Simulation summary

rev-vdW-DF2 predicts that the reaction CH2CH* → CH2C* + H* on Si-terminated ZrSi2(021) (axes c < a < b) (remark: this method missed its lab check) has a barrier height from the adsorbed reactant to the transition state of 0.87 eV.
r2SCAN+rVV10//rev-vdW-DF2 predicts that the reaction MoCp(NH)* → MoCpN* + H* on Mo/N-terminated β-Mo2N(001) (remark: the same calculation in rev-vdW-DF2 missed its lab check) has a barrier height from the adsorbed reactant to the transition state of 1.28 eV.
rev-vdW-DF2 predicts that the reaction CHCCH* → CHC* + CH* on Cu(111) (remark: this method missed its lab check) has a barrier height from the adsorbed reactant to the transition state of 1.78 eV.
optB88-vdW//rev-vdW-DF2 predicts that the reaction SiClCH2CHCH2* → CH2CHCH2* + SiCl* on Si-terminated CoSi2(111) (remark: the same calculation in rev-vdW-DF2 missed its lab check) has a barrier height from the adsorbed reactant to the transition state of 1.08 eV.
optB88-vdW//rev-vdW-DF2 gives the reaction TaH3(Cp)* → TaH3* + (Cp)* on Si-terminated TaSi2(10-12) (remark: the same calculation in rev-vdW-DF2 missed its lab check; the surface itself rearranges; a much lower path may exist; DFT didn't follow the whole path) a barrier height from the adsorbed reactant to the transition state of 2.42 eV.
optB88-vdW//rev-vdW-DF2 gives H–Si bond scission in adsorbed SiH to give adatoms on oxygen-precovered Mo(110) (10.7 O atoms/nm²) (supercell area of 1.12 nm²) (remark: the same calculation in rev-vdW-DF2 missed its lab check on clean surfaces' barriers; the layer has a lower arrangement that the search missed; the barrier may be far too high, as the path may not begin at the reactant's lowest pose; the layer rearranges into a higher form than its reference, and a lower one may exist; the saddle is mainly another motion than the bond's breaking) a barrier height from the adsorbed reactant to the transition state of 0.58 eV and a change in apparent activation energy relative to the clean surface, both measured from the gas phase of 0.74 eV.
rev-vdW-DF2 gives loss of one Cl atom from adsorbed SiHCl₂ to the surface, forming SiHCl* and Cl*, on Si-terminated WSi₂(112) in the tetragonal phase (remark: this method missed its lab check; the surface itself rearranges) a barrier height from the adsorbed reactant to the transition state of 0.53 eV.
rev-vdW-DF2 predicts that the decomposition CCN* → C2* + N* over Si-terminated IrSi(011), indexed with b < a < c (remark: this method missed its lab check; a much lower path may exist) has a barrier height from the adsorbed reactant to the transition state of 2.81 eV.